compound  symmetry  case  method  remark  result
Mn2Ni4Zn3 (110) surface  C2/m, #12  film 9.9 angstroms in thickness  r²SCAN  -  total magnetic moment per atom 1.0 Bohr magnetons per atom
HfTiIr4Zn2  P4/mmm, #123  -  GGA-PBEsol  doubtful: the average over energy may be far from the value at the Fermi level itself, and can even change the other way  density of states within about 0.4 eV of the Fermi energy 0.209 states/eV per atom
Ir2BiO6  P-31m  -  SevenNet-0 (machine-learned potential)  not the ground state  G_VRH 37.26 GPa; VRH Young's modulus 100.5 GPa; elastic stiffness constant C11 201.1 GPa; elastic stiffness constant C12 127.5 GPa; elastic stiffness constant C13 87.44 GPa; elastic stiffness constant C33 98.74 GPa
Hf6TiMoC6N2  Imm2, #44  -  r²SCAN  -  E_form -1.2 eV per atom
TaIrSi  Pnma, #62  tungsten at the tantalum position, substituted fraction x = 1/8  TM  -  density of states within about 0.4 eV of the Fermi energy 0.355 states/eV per atom
NbCoNiAl  F-43m  neutral Nb vacancy, 32-atom cell  PBEsol+DMFT  -  largest screened d-shell local moment in the paramagnetic phase 0.421 μ_B; largest instantaneous d-shell moment m_inst 1.736 μ_B
CaAgZnSi2  I-4m2  Cd substituting for Ag, 1 in 5  HSE  -  density of states within about 0.4 eV of the Fermi energy 0.149 states/eV per atom
Ge4S2SeTe (11-20) surface  R3m, #160  film 5.9 angstroms in thickness  GGA-PBEsol  -  CBM depth below vacuum 4.2 eV
ZnGa4As4S  R3m  -  GGA-PBEsol  without LO-TO splitting  top zone-centre optical mode 337 cm-1
ScZr2Rh4Zn  R-3m, #166  lithium at the zinc position, substituted fraction x = 1/4  HSE  doubtful: it includes the strain energy of another functional's geometry  substitution energy E_sub 0.3 eV
Ag2Sb2SeS5  Cm, #8  -  r2SCAN+D3(BJ)  doubtful: it includes the strain energy of another functional's geometry  E_form -0.2 eV per atom
Hg2Ge2P3As  C2, #5  -  GGA-PBEsol  -  G_VRH 34.70 GPa; VRH Young's modulus 89.58 GPa; ν_VRH 0.291; polycrystalline longitudinal elastic wave velocity v_l 4.273 km/s; transverse sound velocity v_t of the polycrystalline aggregate 2.320 km/s; θ_D^el 271.0 K
MgBe2P2 (11-20) surface  P-3m1, #164  film 9.1 angstroms in thickness  WC  doubtful: it includes the strain energy of another functional's geometry  specific surface energy 1.2 J/m^2
CaZnSbH  R-3m  (11-20) surface, 10.8 Å film  TM  -  CBM depth below vacuum 3.3 eV
WGe2  I4/mmm, #139  lead at the tungsten position, 11.1% Pb substitution  HSE  -  density of states within about 0.4 eV of the Fermi energy 0.217 states/eV per atom
M-type GdTaO4  -  fluorine at the oxygen position (4-fold site), 12.5% F substitution  HSE  -  calculated largest energy gap near the Fermi level 4.470 eV; calculated gap between the highest occupied and lowest unoccupied levels 0.964 eV; maximum spin magnetic moment on a single atom 6.924 μ_B